Computed values

At the LAK on r²SCAN geometries level, an O atom (bonded to 1 In, 2 Ga and 1 Zn at 1.84 to 2.25 Å) in InGaZnO4 (amorphous) (sample 1, generated by quenching, no defect introduced) (remark: such values missed their lab check; a learned potential made the glass) shows a ¹⁷O quadrupolar coupling constant C_Q of -3.20 MHz.